Computed values

Q: What does r2SCAN+rVV10 give for SrLaY2NiBi3S (space group R3m)?
A: The density is 7.25 g/cc, the formation energy ΔE$_{cp}$ relative to the most competing phases is 81 meV atom⁻¹, the cohesive energy is 4.66 eV atom⁻¹ and the total DOS at the Fermi energy is 0.25 per eV per atom.

Q: What does r2SCAN+rVV10 give for ordered Ga$_{0.75}$Al$_{0.25}$Te (space group No. 156)?
A: The formation energy from the elements is -0.42 eV atom⁻¹.

Task: estimate the r2SCAN+rVV10 result for KScS$_2$ (space group No. 166).
Answer: density 2.71 g/cc and cohesive energy 4.88 eV atom⁻¹

Task: estimate the DFT (PBEsol) result for the (0001) surface of Ta7Rh23Pt10 (space group P-6m2).
Answer: surface energy σ 1.59 J/m^2

Task: estimate the DFT (r2SCAN) result for ZnFeSi$_2$N$_4$ (space group No. 4).
Answer: formation energy from the elements -0.84 eV atom⁻¹

Task: estimate the r2SCAN+rVV10 result for Bi$_{31}$MoAs$_{16}$SeS$_{31}$ (space group No. 6).
Answer: formation energy from the elements -0.29 eV atom⁻¹

Task: estimate the r2SCAN+rVV10 result for Co$_2$RuO$_6$ (space group No. 148) (remark: the magnetic order is undecided).
Answer: max. atomic moment 1.47 μB, magnetisation μ$_{0M}$ 0.00 T and energy gain of the FM state over the most stable alternative spin configuration -6 meV per magnetic atom

Q: What does r2SCAN+DMFT at 600 K give for 4H-barium ruthenate (space group No. 194) (double counting: following, kelvin: 600)?
A: The minimum of the magnetic-ion character at the VBM and at the CBM (DMFT, 0 if gapless or if the gap is set by a wide band) is 0.00 %.

Task: estimate the hybrid DFT (HSE06) result for LiBa$_2$Mg$_2$Al$_5$N$_8$ (space group No. 2).
Answer: V/N 12.4 Å³/atom

Task: estimate the DFT (r2SCAN) result for Co$_{16}$Al$_{15}$B (space group No. 225).
Answer: formation energy from the elements -0.47 eV atom⁻¹

Q: What does DFT (r2SCAN) give for ordered ScSb$_{0.5}$As$_{0.5}$ (space group No. 166)?
A: The shear modulus of elasticity is 49 GPa and the Young's modulus (Y) is 122 GPa.

Q: What does r2SCAN+rVV10 give for Sr$_3$SnTe$_4$ (space group No. 160)?
A: The formation energy from the elements is -1.59 eV atom⁻¹.